Simulation summary

a-ZrO2/a-Al2O3 stack, Al atom (bonded to 5 O at 1.78 to 1.96 Å; 3.5 Å from the defect's centre; 2.3 Å into the amorphous Al2O3 from the interface) at interstitial H (charge +1; 1.8 Å into the amorphous Al2O3 from the interface) in a stack by r2SCAN ΔSCF on HSE06 geometries (remark: atoms' shifts narrowly missed their lab check; one small model of the interface; the frozen core made Al's shifts 12% off in test molecules) => Al 2p binding energy shift relative to the average inside the defect-free amorphous Al2O3 0.39 eV
rhombohedral lanthanum aluminum oxide, point defect Sc(Al), charge 0, atom: Al with 6 O at 1.84 to 1.92 Å, 3.8 Å from the defect by PBEsol ΔSCF on r2SCAN geometries (remark: such values missed their lab check, which had only other elements) => change in aluminum 2p binding energy from its perfect-crystal value -0.14 eV
AlN (aluminium nitride), Hf(Al)–O(N) complex, charge 0, atom: Al with 1 O at 1.79 Å and 3 N at 1.86 to 1.89 Å, 1.8 Å from the defect by r2SCAN ΔSCF (remark: such values missed their lab check, which had only other elements) => change in aluminum 2p binding energy from its perfect-crystal value 0.29 eV, initial-state term of ΔEB(Al 2p) (defective minus perfect crystal) 0.28 eV, ΔEB(Al 2p) due to final-state effects (vs. the pristine host) 0.01 eV
Si3N4/Al0.25Ga0.75N structure with polar interfaces, Al atom (bonded to 4 N at 1.87 to 1.93 Å; 2.0 Å from the defect's centre; 3.1 Å into the Al0.25Ga0.75N from the interface at the N face (000-1) of Al0.25Ga0.75N) at interstitial H (charge +1; 5.1 Å into the Al0.25Ga0.75N from the interface at the N face (000-1) of Al0.25Ga0.75N) in a stack by HSE06 ΔSCF (remark: atoms' shifts narrowly missed their lab check; one small model of the interface; the frozen core made Al's shifts 12% off in test molecules) => Al 2p core-level shift (CLS) from the mean binding energy inside the Al0.25Ga0.75N in the absence of the defect 0.60 eV
Al2O3 on As-terminated In0.5Ga0.5As(001), Al atom (bonded to 1 F at 1.70 Å and 4 O at 1.82 to 2.03 Å; bonded to the added F; 2.3 Å into the amorphous Al2O3 from the interface) at an As dangling bond (backed by one As, one Ga and one In) with added F (charge -2; at the interface) in a stack by r2SCAN ΔSCF on HSE06 geometries (remark: atoms' shifts narrowly missed their lab check; one small model of the interface; the alloy is an ordered stand-in; the passivant doesn't stay bonded at the defect; the defect has rebonded away from its first site; the frozen core made Al's shifts 12% off in test molecules) => Al 2p binding energy shift relative to the average inside the defect-free amorphous Al2O3 -1.10 eV
α-quartz silicon dioxide, Al(Si)–Li(i) complex, charge 0, atom: Al with 4 O at 1.70 to 1.77 Å and 1 Li at 2.60 Å, part of the defect by HSE06 ΔSCF on r2SCAN geometries (remark: such values missed their lab check, which had only other elements) => Al 2p core-level shift with respect to Al_Si in the -1 charge state 1.37 eV
GaN (gallium(III) nitride), Al(Ga)–Al(Ga) complex, charge 0, atom: Al with 4 N at 1.89 to 1.90 Å, part of the defect by r2SCAN ΔSCF (remark: such values missed their lab check, which had only other elements) => Al 2p core-level shift with respect to Al_Ga in the 0 charge state 0.03 eV, initial-state contribution to the Al 2p core-level shift relative to substitutional Al on the Ga site in charge state 0 0.03 eV, final-state screening term in ΔEB(Al 2p) relative to Al_Ga(q = 0) 0.00 eV
a-Al2O3/a-InGa3Zn2O8 stack, Al atom (bonded to 5 O at 1.76 to 2.04 Å; 2.2 Å from the defect's centre; 2.5 Å into the amorphous Al2O3 from the interface) at an O vacancy (charge +2; 1.9 Å into the amorphous Al2O3 from the interface) in a stack by r2SCAN ΔSCF on HSE06 geometries (remark: atoms' shifts narrowly missed their lab check; one small model of the interface; the frozen core made Al's shifts 12% off in test molecules) => Al 2p binding energy shift relative to the average inside the defect-free amorphous Al2O3 1.40 eV